an orthorhombic (Pca2_1) ZrO₂(001) ferroelectric capacitor with Zr-terminated ZrN(111) electrodes at zero bias (8 cation planes thick, rock-salt ZrN strained to fit the film, abrupt single-domain model, polarization counted from cubic fluorite) was studied in TASK on r2SCAN+rVV10 geometries (remark: the same calculation in r2SCAN+rVV10 missed its lab check; the electrode is strained by up to 6.2%; a band edge is near the Fermi level in r2SCAN+rVV10, so carriers may spill into the film; includes any change in the interface's bonding), where its change in the electron barrier on polarization switching (pointing away from the electrode minus toward it) equals 0.62 eV. Within PBEsol on r2SCAN+rVV10 geometries, a short-circuited Au(001)/BaTiO₃(001)/Au(001) capacitor with a tetragonal P4mm film (17 cation planes thick, ending in BaO, fcc Au strained to fit the film, abrupt single-domain model) (remark: the same calculation in r2SCAN+rVV10 missed its lab check; includes any change in the interface's bonding) is found to have a change in the electron barrier on polarization switching (pointing away from the electrode minus toward it) of 0.43 eV. a wurtzite-type Al₀.₆₇Sc₀.₃₃N(0001) capacitor with Al-terminated RhAl(001) electrodes at zero bias (8 cation planes thick, ordered alloy with zigzag chains of the rarer cation, CsCl-type RhAl strained to fit the film, abrupt single-domain model) was studied in PBEsol with a finer k-mesh on r2SCAN+rVV10 geometries (remark: the same calculation in r2SCAN+rVV10 missed its lab check; the electrode is strained by up to 5.3%; a band edge may be pinned at the Fermi level; includes any change in the interface's bonding), where its change in the electron barrier on polarization switching (pointing away from the electrode minus toward it) equals -1.00 eV. Within TASK on r2SCAN+rVV10 geometries, a wurtzite Al₀.₈₆Sc₀.₁₄N(0001) capacitor with short-circuited Pt(111) electrodes (8 cation planes thick, ordered alloy with zigzag chains of the rarer cation, fcc Pt strained to fit the film, abrupt single-domain model) (remark: the same calculation in r2SCAN+rVV10 missed its lab check; includes any change in the interface's bonding) is found to have a change in the electron barrier on polarization switching (pointing away from the electrode minus toward it) of -0.25 eV. Within r2SCAN+rVV10, a short-circuited Rh(001)/PbTiO₃(001)/Rh(001) capacitor with a tetragonal P4mm film (17 cation planes thick, ending in TiO2, fcc Rh strained to fit the film, abrupt single-domain model) (remark: this method missed its lab check; carriers spilled into the film in r2SCAN+rVV10, so barriers and fields reflect a pinned band edge, not the interface; includes any change in the interface's bonding) is found to have a change in the electron barrier on polarization switching (pointing away from the electrode minus toward it) of 1.03 eV, a change in the electron barrier on polarization switching (pointing away from the electrode minus toward it, scaled to a thick film) of 1.31 eV and an effective screening length of 0.063 Å. a short-circuited Ru(0001)/Hf₀.₅Zr₀.₅O₂(111)/Ru(0001) capacitor with a polar Pca2_1 film (6 cation planes thick, ordered alloy, hcp Ru strained to fit the film, abrupt single-domain model, polarization counted from cubic fluorite, with Nb in place of all the outermost cations and 1/2 O added for each outermost cation at its top interface, at the bottom electrode) was studied in LDA on r2SCAN+rVV10 geometries (remark: the same calculation in r2SCAN+rVV10 missed its lab check; includes any change in the interface's bonding), where its change in the electron barrier on polarization switching (pointing away from the electrode minus toward it) equals -0.10 eV. a wurtzite Al₀.₆₇Sc₀.₃₃N(0001) capacitor with short-circuited Ir(111) electrodes (8 cation planes thick, ordered alloy with zigzag chains of the rarer cation, fcc Ir strained to fit the film, abrupt single-domain model) was studied in PBEsol with a finer k-mesh on r2SCAN+rVV10 geometries (remark: the same calculation in r2SCAN+rVV10 missed its lab check; includes any change in the interface's bonding), where its change in the electron barrier on polarization switching (pointing away from the electrode minus toward it) equals -0.43 eV. Within TASK on r2SCAN+rVV10 geometries, a shorted capacitor of polar (Pca21) Hf0.5Zr0.5O2 (001) between W(110) electrodes (8 cation planes thick, ordered alloy, bcc W strained to fit the film, abrupt single-domain model, polarization counted from cubic fluorite, with 1 O removed for each outermost cation at its top interface, at the bottom electrode) (remark: the same calculation in r2SCAN+rVV10 missed its lab check; includes any change in the interface's bonding) is found to have a change in the electron barrier on polarization switching (pointing away from the electrode minus toward it) of -0.64 eV. Within PBEsol on r2SCAN+rVV10 geometries, a wurtzite-type GaN(0001) capacitor with C-terminated TaC(111) electrodes at zero bias (8 cation planes thick, rock-salt TaC strained to fit the film, single domain) (remark: the same calculation in r2SCAN+rVV10 missed its lab check; an interface reacted; includes any change in the interface's bonding) is found to have a change in the electron barrier on polarization switching (pointing away from the electrode minus toward it) of -0.79 eV. a short-circuited Pt(001)/PbTiO₃(001)/Pt(001) capacitor with a tetragonal P4mm film (17 cation planes thick, ending in PbO, at -3% biaxial strain, fcc Pt strained to fit the film, abrupt single-domain model) was studied in TASK on r2SCAN+rVV10 geometries (remark: the same calculation in r2SCAN+rVV10 missed its lab check; includes any change in the interface's bonding), where its change in the electron barrier on polarization switching (pointing away from the electrode minus toward it) equals 1.00 eV. an orthorhombic (Pca2_1) Hf₀.₅Zr₀.₅O₂(001) ferroelectric capacitor with W-terminated WN(0001) electrodes at zero bias (8 cation planes thick, ordered alloy, NiAs-type WN strained to fit the film, abrupt single-domain model, polarization counted from cubic fluorite) was studied in TASK on r2SCAN+rVV10 geometries (remark: the same calculation in r2SCAN+rVV10 missed its lab check; the electrode is strained by up to 7.2%; includes any change in the interface's bonding), where its change in the electron barrier on polarization switching (pointing away from the electrode minus toward it) equals 0.05 eV. an orthorhombic (Pca2_1) Hf₀.₅Zr₀.₅O₂(001) ferroelectric capacitor with Ti-terminated TiN(111) electrodes at zero bias (8 cation planes thick, ordered alloy, rock-salt TiN strained to fit the film, abrupt single-domain model, polarization counted from cubic fluorite, with 1 O added for each outermost cation at its top interface, at the top electrode) was studied in TASK on r2SCAN+rVV10 geometries (remark: the same calculation in r2SCAN+rVV10 missed its lab check; a band edge is near the Fermi level in r2SCAN+rVV10, so carriers may spill into the film; includes any change in the interface's bonding), where its change in the electron barrier on polarization switching (pointing away from the electrode minus toward it) equals 1.42 eV. a shorted capacitor of tetragonal (P4mm) PbTiO3 (001) between Rh-ended RhAl(001) electrodes (16 cation planes thick, ending in TiO2 below and PbO above, CsCl-type RhAl strained to fit the film, abrupt single-domain model, at the top electrode) was studied in PBEsol with a finer k-mesh on r2SCAN+rVV10 geometries (remark: the same calculation in r2SCAN+rVV10 missed its lab check; the electrode is strained by up to 7.8%; carriers spilled into the film in r2SCAN+rVV10, so barriers and fields reflect a pinned band edge, not the interface; includes any change in the interface's bonding), where its change in the electron barrier on polarization switching (pointing away from the electrode minus toward it) equals 0.14 eV. a short-circuited Mo(110)/HfO₂(001)/Mo(110) capacitor with a polar Pca2_1 film (6 cation planes thick, bcc Mo strained to fit the film, abrupt single-domain model, polarization counted from cubic fluorite) was studied in PBEsol with a finer k-mesh on r2SCAN+rVV10 geometries (remark: the same calculation in r2SCAN+rVV10 missed its lab check; the film is so thin that its interfaces distort its middle; includes any change in the interface's bonding), where its change in the electron barrier on polarization switching (pointing away from the electrode minus toward it) equals -0.20 eV. Within PBEsol with a finer k-mesh on r2SCAN+rVV10 geometries, a shorted capacitor of tetragonal (P4mm) BaTiO3 (001) between Rh(001) electrodes (17 cation planes thick, ending in BaO, fcc Rh strained to fit the film, abrupt single-domain model) (remark: the same calculation in r2SCAN+rVV10 missed its lab check; a band edge may be pinned at the Fermi level; includes any change in the interface's bonding) is found to have a change in the electron barrier on polarization switching (pointing away from the electrode minus toward it) of -0.32 eV. a wurtzite-type Al₀.₇₅Y₀.₂₅N(0001) capacitor with Ta-terminated TaN(111) electrodes at zero bias (8 cation planes thick, ordered alloy with zigzag chains of the rarer cation, rock-salt TaN strained to fit the film, abrupt single-domain model) was studied in TASK on r2SCAN+rVV10 geometries (remark: the same calculation in r2SCAN+rVV10 missed its lab check; the electrode is strained by up to 7.8%; an electrode reconstructed; includes any change in the interface's bonding), where its change in the electron barrier on polarization switching (pointing away from the electrode minus toward it) equals -0.40 eV.